Calculated properties

Within MS0, a (001)-oriented surface of tetragonal Cu4ZrS4 (space group I-42m) (film thickness 10.7 Å) is found to have an electron affinity (EA) of 4.50 eV.
Within HSE06, Zr incorporated on the Nb sublattice (6-fold site) in orthorhombic Ba2Nb2O7 (space group Cmc21) (1 in every 8 substituted) is found to have a computed largest Eg near the Fermi energy of 1.797 eV, a computed E_gap (HOMO-LUMO) of 1.796 eV, a net spin magnetisation per cell of 1 μ_B and a maximum spin magnetic moment on a single atom of 0.532 μ_B.
A two-dimensional structure of trigonal As (space group P-3m1) (1 layer thick) was studied in r2SCAN+D3(BJ), where its average nearest-neighbor distance ⟨dNN⟩ equals 2.472 Å, its height difference Δz between the highest and lowest atoms equals 1.371 Å and its cell parameter a equals 3.563 Å.
Within HSE06, monoclinic Ti2Ru5Al3 (space group P2/m) is found to have a mean density of states in a window of roughly ±0.2 eV centred on EF of 0.321 states/eV per atom.
A neutral Te-site vacancy (6-fold site) in orthorhombic BaCaZnTe3 (space group Cmcm) (36-site supercell) was studied in HSE06, where its mean radial displacement of the defect's first coordination shell (positive outward) equals -0.145 Å and its maximum change in position of a host atom equals 0.926 Å.
A neutral Ir vacancy (site 1 of 2) in VCrIr6 (space group P-6m2) (24-atom cell, from the pure elements) was studied in LDA (remark: doubtful: it includes the strain energy of another functional's geometry), where its E_f equals 3.71 eV.
Within PBEsol, a slab model of the (100) surface of PtZn3 (thickness ≈ 8 Å, Co substituted for the outermost Pt) (remark: doubtful) is found to have a mean density of states in a window of roughly ±0.2 eV centred on EF of 0.595 states/eV per atom, an electron spin polarization in an energy window around EF of -46.59 % and a maximum spin magnetic moment on a single atom of 0.930 μ_B.
Ge incorporated on the P sublattice (site 2 of 3) in trigonal GaAl5P6 (space group P31m) (1 in every 18 substituted) was studied in r²SCAN, where its computed largest Eg near the Fermi energy equals 1.682 eV and its computed E_gap (HOMO-LUMO) equals 0.000 eV.
Hf incorporated on the Nb sublattice (site 1 of 2) in orthorhombic NbIr (space group Pmma) (1 in every 12 substituted) was studied in PBEsol, where its energy of substitution equals -0.33 eV.
Pt substituting for Ni (site 2 of 3) in WNi7 (space group P-6m2) (1 in 21) was studied in PBEsol, where its cell parameter a equals 5.028 Å, its unit-cell edge length c equals 4.076 Å, its mean dopant-site bond length (CN = 12) equals 2.553 Å and its per-atom volume change ΔV/V0 equals 2.145 %.
Within r²SCAN, Ge substituting for Si in chalcopyrite MgSiAs2 (space group I-42d) (1 in 16) is found to have a cell parameter a of 5.919 Å, a unit-cell edge length c of 10.72 Å, a mean dopant-site bond length (CN = 4) of 2.431 Å and a per-atom volume change ΔV/V0 of 0.333 %.
Within r²SCAN, a (11-20)-oriented surface of hexagonal SrPdP (space group P-6m2) (film thickness 10.2 Å) is found to have an electron work function of 3.51 eV.